Simulation summary

When a fluorine interstitial defect in CoSi (cobalt monosilicide) (space group P213, cubic) (F2 partial pressure of 1 bar, provided no compound precipitates) is calculated with RPBE on rescaled r²SCAN geometries (remark: not checked against measurements), the log10 of the fluorine solubility (atoms per host atom) at 100 °C is -44.6, the log10 of the fluorine solubility (atoms per host atom) at 400 °C is -26.6 and the log10 of the fluorine solubility (atoms per host atom) at 800 °C is -18.3.
We ran r2SCAN meta-GGA on Ti3AlC2 (space group P63/mmc) (remark: not checked against measurements) and found that its a-axis Drude plasma energy squared is 15.0 eV² and its square of the intraband plasma energy along the c axis is 2.62 eV².
We ran rev-vdW-DF2//r²SCAN+rVV10 on the reaction O-H* + HfCl4 → O-HfCl3* + HCl at a full inhibitor layer of butylphosphonic acid (bound by BuPO3H2 + OH* → PC4H10O3* + H2O; 5.4 per nm²) on amorphous Al2O3 with 7.2 OH per nm² (1.11 nm² cell) (remark: not checked against measurements; from a constrained structure, not a true saddle; one patch of a glass that a learned potential made; the reference layer relaxed to a lower form; the slab has a lower form) and found that its E_TS − E(separated reactants) is 6.41 eV, its activation energy from the adsorbed state is 6.76 eV and its transition-state energy difference between the inhibited and uninhibited surfaces (inhibited − uninhibited, each at its best site) is 7.73 eV.
When the elementary step CCHCH2CCCH2CH2CHO* + O* → CCHCH2CCCH2CH2CO* + OH* on Ir(211) is calculated with rev-vdW-DF2 (remark: not checked against measurements), the reaction energy E_rxn, non-interacting separate adsorbates is -0.22 eV.
We ran optB88-vdW//rev-vdW-DF2 on the reaction HCHO* → CH2* + O* on Si-terminated ZrSi2(021) (axes c < a < b) (remark: the same calculation in rev-vdW-DF2 missed its lab check) and found that its E_TS − E_IS, with the adsorbed reactant as initial state is 0.63 eV and its TS energy vs. gas-phase reactant is -1.29 eV.
When the CHCHCHCHCC/Cu(111) adsorption system is calculated with r²SCAN+rVV10//rev-vdW-DF2 (remark: the same calculation in rev-vdW-DF2 missed its lab check), the formation energy relative to CH4(g) and H2(g) is 9.64 eV.
When a freestanding Hf0.5Zr0.5O2 membrane with (001) faces and 6 cation layers, derived from the polar oIII polymorph (Pca2_1) (polar axis c, Hf and Zr in alternate planes, 1×2 cell, with 2 × (OH⁻ added on the positive face and H⁺ added on the negative face), doped with 1 Sr for Hf and 1 O vacancy per 53 Å² cell, dopants in the outermost cation layer at the polarization's negative face) is calculated with LDA on r²SCAN+rVV10 geometries (remark: the same calculation in r2SCAN+rVV10 missed its lab check; the doped film is only metastable with the dopants in the middle), the segregation energy from the film's middle (negative if favorable) is -1.600 eV per Sr.
When a cobalt atom occupying an indium lattice site in InP (indium(III) phosphide) (defect density 1e20 cm-3, -1 charge state, 3 unpaired spins, electron-phonon scattering not included) is calculated with r²SCAN + T-matrix and Boltzmann transport (remark: this method missed its lab check on dopants that give free carriers; leaves out scattering by the defect's spin or reorientation), the lattice thermal conductivity κ_L at 300 K in the mass-only approximation for defect scattering is 42.4 W/m-K.
We ran HSE06 on r²SCAN geometries on an O atom (bonded to 4 Zn; 3.59 Å from the defect) at an O vacancy (charge 0; the missing O was bonded to 4 Zn; nearest metals Zn at 1.7 Å, Zn at 1.9 Å, Zn at 1.9 Å, Zn at 3.0 Å and In at 3.4 Å) in amorphous In-Ga-Zn oxide (In:Ga:Zn = 1:1:4) (remark: such values missed their lab check; a learned potential made the glass; the sign means little, as η is near 1) and found that its ¹⁷O quadrupole coupling constant (C_Q) is -1.29 MHz.
When the interstitial Frank partial in CdTe (cadmium telluride) (space group F-43m, cubic) (b = 1/3⟨111⟩, line direction ⟨110⟩, stacking fault on (111), lowest-energy core structure found, dislocation dipole array with core separation 24 Å) is calculated with r2SCAN meta-GGA (remark: not checked against measurements), the θ_min at the Cd core is 76 deg, the maximum bond angle at the Cd core is 154 deg, the minimum Voronoi atomic volume deviation from the bulk value in the Cd dislocation core is -9.7 % and the maximum Voronoi volumetric strain of an atom at the Cd core, relative to bulk is 6.2 %.
We ran HSE06 hybrid DFT on Ga_Se in free-standing monolayer 2H-WSe2 (remark: such sites, shapes and spins missed their lab check) and found that its μ_spin, net, at charge +1 is 0.0 Bohr magnetons, its nearest-neighbor distance of the Ga atom (to W) in the +1 charge state is 3.35 Å, its Bader charge on Ga (q = +1) is 0.51 e, its nearest-neighbor distance of the Ga atom (to W) in the 0 charge state is 3.17 Å, its Bader charge on Ga (q = 0) is 0.38 e and its μ_spin, net, at charge -1 is 0.0 Bohr magnetons.
When the gas-phase dissociative ionization e⁻ + BFI2 → BI2 + F⁺ + 2 e⁻ is calculated with ωB97M-V//ωB97X-D3(BJ) (remark: not checked against measurements), the minimum energy thermochemically required for the reaction at 0 K is 24.44 eV.
When a Zn atom (neighbours O at 1.92, 1.92 and 2.05 Å; H at 1.63 Å; nearest metal Zn at 2.60 Å; 1.63 Å from the defect) at an O vacancy holding one H (charge -1; as H on metal; the missing O was bonded to 4 Zn; nearest metals Zn at 1.6 Å, Zn at 1.8 Å, Zn at 1.9 Å, Zn at 2.1 Å and Zn at 2.9 Å) in amorphous GaZnO_x (Ga/Zn = 1/2) is calculated with LAK ΔSCF on r²SCAN geometries (remark: not checked against measurements; a learned potential made the glass; it may ionize in a larger cell; metals trap two of the electrons, and in HSE06 such forms are almost never as stable as charge +1; without the cell's charged background, about 0.2 eV higher per unit of positive charge), the XPS chemical shift ΔE_b of the Zn 2p level relative to its mean in the defect-free film is -0.17 eV.
When a palladium atom occupying a hafnium lattice site in monoclinic hafnium dioxide (space group P21/c, monoclinic) (charge -2, atom: O with 1 Pd at 1.97 Å and 2 Hf at 1.99 to 2.12 Å, 2.0 Å from the defect) is calculated with HSE06 ΔSCF on r²SCAN geometries (remark: such values missed their lab check), the O 1s BE shift referenced to the same crystallographic site in the pristine host is -0.56 eV and the O 1s binding energy minus its site-averaged value in the defect-free lattice is -0.82 eV.
When the gas-phase dissociation Si(iBu)F3 → SiF3 + iBu is calculated with B2GP-PLYP-D3(BJ)//ωB97X-D3(BJ) (remark: not checked against measurements), the energy required to break the bond at T = 0 K is 4.14 eV.
When a substitutional arsenic impurity in Ge (germanium) (lowest-energy configuration for each charge state) is calculated with HSE06 hybrid DFT, the elastic dipole P at charge +1, Fermi level at the valence band maximum, with P_ij = P δ_ij (positive for expansion of the host) is 1.0 eV.